crystal  space group  system  theory  E_surf [J/m^2]
YSc₂N₃(010)  Immm  4.7 Å thick  PET-MAD-S 1.6 (machine-learned potential)  1.16